DFT results

| compound | space group | theory | remark | bulk modulus [GPa] |
|---|---|---|---|---|
| GaIr₂Ca₂Si | P4mm | MACE-MPA-0 (machine-learned potential) | - | 74 |
| Ag₄TiSc | P4/mmm | SevenNet-l3i5 (machine-learned potential) | - | 101 |
| Al₂Zr₃Hf | P3̄m1 | HSE06 | - | 111 |
| Zn₂RuZr₃ | P4/mmm | PBEsol | - | 138 |
| InMg₂AsN₄ | Pmn2₁ | PET-OMat-S (machine-learned potential) | - | 126 |
| AlInS₂ | C2/m | PBEsol | - | 28 |
| AlIn₂La₆ | P6̄2m | PBEsol | - | 44 |
| CoMn₈ | I4/mmm | MEAM (force field) | not the ground state | 143 |